Simulation summary

Formula  Space group  Case  Theory  Remark  Result  experiment
AlTa3Co8  #156  -  MACE-MPA-0 (machine-learned potential)  -  mean atomic volume 13 Å³ per atom  -
CoCu  #187  -  DFT (PBE)  -  lattice constant a 2.492 Å; cell parameter along the c axis 4.266 Å; ρ 8.864 g/cc; mean nearest-neighbour distance 2.492 Å  -
Cd2ZnSe3  #119  -2% (001) biaxial strain  DFT (PBE)  -  orientationally averaged effective hole mass (harmonic average) 0.158 m₀; strain energy per atom 3.919 meV/atom; average in-plane stress (tensile positive) -1.066 GPa  -
aluminum  -  -  DFT (PBEsol)  -  lattice constant a 4.015 Å; ρ 2.768 g/cc; mean nearest-neighbour distance 2.839 Å  a = 4.04 Å, density = 2.699 g/cm³ (99.996% Al)
GaAl2P3  #119  -  PET-OMAD-S (machine-learned potential)  -  configurational energy (C222 ordering taken as zero) -0.741 meV/atom  -
Sc2InN3  #12  sheared by +3% between the [001] and [010] axes  DFT (PBEsol)  -  computed energy gap 1.0 eV  -
Mg2CdZn5O8  Cm  -  LAK  -  orientationally averaged effective hole mass (harmonic average) 0.969 m₀  -
CsAuO2  #194  -  MACE-MPA-0 (machine-learned potential)  without LO-TO splitting  highest Γ-point phonon frequency 351 cm-1  -
Sc4In3YN8  Pm  -0.8% biaxial strain in the (001) plane  PET-MAD-S 1.6 (machine-learned potential)  -  strain energy per atom 2.116 meV/atom; average in-plane stress (tensile positive) -3.527 GPa  -
SrCrOF4  #43  -  PBE+U  -  maximum atom-resolved spin moment 2.210 μ_B  -
magnesium aluminate spinel  #227  -  DFT (PBEsol)  -  εs 8  static permittivity = 8.4 (spinel)
CaMgAsI  #25  -  DFT (PBEsol)  -  min. optical phonon freq. at Γ (imag. as negative) 32.53 cm-1; average high-frequency dielectric constant 5.513; long-wavelength index of refraction (isotropic average) 2.348  -
tin dioxide  #137  -  HSE06@PBE  -  computed energy gap 2.4 eV  SnO2 (tetragonal): band gap = 3.6 eV (bulk value)
InGaSeTe  #156  -  rev-vdW-DF2  -  mean atomic volume 30 Å³ per atom  -
GaB7N8  #44  external pressure of 1 GPa  PET-OMAD-S+D3(BJ) (machine-learned potential)  -  mean atomic volume 9 Å³ per atom  -
Ti2ZrMoSi4  #6  uniaxial strain ε = -2% along [001]  PET-OMAD-S (machine-learned potential)  -  strain energy per atom 3.119 meV/atom; uniaxial stress (tension positive) -3.307 GPa  -